Simulation summary

crystal  space group  system  lab value  theory  remark  result
In$_2$Zn$_2$CdO$_6$  R3m, No. 160  biaxially strained by -1.5% in the (11-20) plane  -  hybrid DFT (HSE06)  -  cell length c 42.52 Å; mass per unit volume 6.463 g/cm³; average distance from each atom to its closest neighbor 2.029 Å; shortest O–neighbor distance in the first coordination shell 1.927 Å; longest O bond length in the first coordination shell 2.172 Å; ε$_{zz}$ (z normal to the (11-20) plane) 1.698 %
GaPt$_2$Hf  P6$_3$/mmc, No. 194  -  -  hybrid DFT (HSE06)  -  K$_0$ 200 GPa
NiRu$_5$  P-6m2, No. 187  -  -  DFT (r2SCAN)  -  V/N 13.1 A^3/atom
LiMg2GaS4  I-42m  -  -  SevenNet-0 (machine-learned potential)  -  arithmetic mean of the Voigt and Reuss shear moduli 20.40 GPa; VRH Young's modulus 53.36 GPa; C$_{11}$ 62.47 GPa; C$_{12}$ 35.21 GPa; C$_{13}$ 39.50 GPa; C$_{33}$ 64.17 GPa
Ca2ScTaO6  Fm-3m  -  -  DFT (LDA)  -  effective mass of electrons 0.51 m_e
NiAu4Ag  P4/mmm  +1.5% shear strain between [100] and [001]  -  EAM (force field)  -  strain energy per atom 0.569 meV/atom; shear stress σ$_s$ 0.760 GPa
Mg$_2$Hg$_2$Se$_3$Te  P-4m2, No. 115  biaxially strained by +0.8% in the (100) plane  -  DFT (r2SCAN)  without LO-TO splitting  highest phonon wavenumber at q = 0 (without LO–TO splitting) 292 cm⁻¹
ZnCdSe2  Pmc21  -  -  hybrid DFT (HSE06)  -  V/N 26.0 A^3/atom
Nb$_2$TaHfN$_4$  P4mm, No. 99  -  -  rVV10  -  electronic DOS in a window of about ±0.2 eV centered on the Fermi energy 0.424 states/eV per atom
AlGa$_3$P$_2$As$_2$  R3m, No. 160  biaxially strained by +2% in the (11-20) plane  -  DFT (r2SCAN)  -  strain energy per atom 9.274 meV/atom; mean in-plane stress σ$_∥$ (positive = tensile) 3.364 GPa
Ta$_4$CN  I-4m2, No. 119  -  -  SevenNet-l3i5 (machine-learned potential)  -  K$_0$ 229 GPa
AlFeReCr  Pmmm, No. 47  -  -  AM05  doubtful: it includes the strain energy of another functional's geometry  E$_{mix}$ (ref. Cr$_2$FeAl and Re$_2$FeAl, both Pmmm) -8.862 meV/atom
In2AlGaP2Sb2  Cm  -2.4% biaxial (010) strain at constant perpendicular cell length  -  DFT (r2SCAN)  without LO-TO splitting  highest phonon wavenumber at q = 0 (without LO–TO splitting) 391 cm⁻¹
K$_3$H$_2$Br  P-3m1, No. 164  -  -  DFT (PBEsol)  -  V/N 26.6 A^3/atom
GaIn$_2$Ca$_3$  Cmmm, No. 65  -  -  rev-vdW-DF2  -  V/N 27.0 A^3/atom
RhPdSrGe$_2$  I-4m2, No. 119  -  -  DFT (PBEsol)  without LO-TO splitting  highest phonon wavenumber at q = 0 (without LO–TO splitting) 226 cm⁻¹
SrBa$_2$Cl$_6$  P-62m, No. 189  applied [1-100]–[0001] shear of +4.5%  -  PET-OMAD-S+D3(BJ) (machine-learned potential)  -  strain energy per atom 3.720 meV/atom; shear stress σ$_s$ 1.028 GPa
Ti2ZrRh  P4/mmm  -  -  DFT (r2SCAN)  -  electronic DOS in a window of about ±0.2 eV centered on the Fermi energy 1.027 states/eV per atom; average Fermi velocity 2.789 10⁵ m/s
PbZrO$_4$  I4$_1$md, No. 109  -  -  hybrid DFT (HSE06)  -  a-axis lattice constant 6.920 Å; cell length c 6.660 Å; mass per unit volume 7.549 g/cm³; average distance from each atom to its closest neighbor 2.108 Å
Au$_2$NiSc$_3$  P4/mmm, No. 123  -  -  DFT (PBEsol)  -  bulk resistivity × MFP, c direction 10.94 10⁻¹⁶ Ω m²
Si$_2$Cl  R-3m, No. 166  -  -  r²SCAN+rVV10  -  theoretical smallest direct gap 1.880 eV
SnCu$_2$Au$_2$  I4mm, No. 107  -  -  hybrid DFT (HSE06)  -  softest optical mode frequency at q = 0 (negative if unstable) 53.58 cm⁻¹
Al$_2$BaS$_4$  I422, No. 97  -  Al2BaS4 (cubic, Pa-3): band gap = 4.1 eV  hybrid DFT (HSE06)  -  theoretical bandgap energy 4.90 eV
PbCaLi$_2$Br$_6$  R3, No. 146  -  -  hybrid DFT (HSE06)  -  V/N 29.3 A^3/atom
PdNiCo$_2$Zr$_8$  P422, No. 89  -  -  DFT (PBEsol)  without LO-TO splitting  highest phonon wavenumber at q = 0 (without LO–TO splitting) 221 cm⁻¹
SrTiO3  R-3  -1.5% biaxial strain in the (10-10) plane  -  PBEsol+DMFT  -  highest long-lived on-site d-electron moment in the paramagnetic (PM) phase 0.000 Bohr magnetons; largest equal-time local magnetic moment of any d shell 1.167 Bohr magnetons
Hf$_2$ZrO$_6$  Cm, No. 8  -  -  DFT (r2SCAN)  without LO-TO splitting  highest phonon wavenumber at q = 0 (without LO–TO splitting) 768 cm⁻¹
ZnPt$_4$Ge$_2$  P4/mmm, No. 123  -  -  PET-OMat-S (machine-learned potential)  -  V/N 16.1 A^3/atom
InGa2Al2P5  Cm  -  -  DFT (r2SCAN)  doubtful  effective mass of electrons 0.38 m_e
PtSn$_2$HfS$_8$  C2/m, No. 12  -  -  MVS  -  theoretical bandgap energy 1.30 eV
CdHg$_4$S$_5$  R3m, No. 160  -  -  Stillinger-Weber (force field)  -  C$_{44}$ 24.38 GPa; Poisson's ratio (Hill) 0.321; v$_L$ (polycrystal) 3.808 km s⁻¹; polycrystalline transverse sound velocity 1.954 km s⁻¹; Debye temperature derived from elastic moduli 222.6 K
Co$_3$FeCa$_2$Si$_2$P$_2$  C2, No. 5  biaxially strained by -1.2% in the (001) plane  -  LAK  -  electronic DOS in a window of about ±0.2 eV centered on the Fermi energy 0.349 states/eV per atom